Calculated properties

anatase titania [I4₁/amd, no. 141], substitutional iron impurity at the titanium site, spin-polarized, total moment 5 μB at charge state -1 and 4 μB at charge state -2 by HISS (remark: such values missed their lab check) -> vertical photoionization energy (electron release from charge -2) 1.34 eV
baddeleyite-type hafnium dioxide, complex formed by a substitutional zirconium impurity at the hafnium site and a substitutional lanthanum impurity at the hafnium site, spin-polarized, total moment 3 μB at charge state +2 and 2 μB at charge state +1 by DD-r2SCAN (remark: the host also self-traps holes; such values missed their lab check) -> vertical photoionization energy (hole release from charge +2) 2.10 eV